Calculated properties

W3TeS5 (Cm), pair: S Te by a learned potential => minimum ΔE_swap for one atom pair (MLIP energies and geometries, no DFT relaxation) -0.11 eV, machine-learned potential energy difference, lowest competing ordering minus the given structure, in cells relaxed by that potential and not by DFT (smallest cells, or any size if clearly below that structure) -1 meV atom⁻¹
CoNiSi2 (P2_1), pair: Co Ni by a learned potential => minimum ΔE_swap for one atom pair (MLIP energies and geometries, no DFT relaxation) -0.01 eV, machine-learned potential energy difference, lowest competing ordering minus the given structure, in cells relaxed by that potential and not by DFT (smallest cells, or any size if clearly below that structure) -3 meV atom⁻¹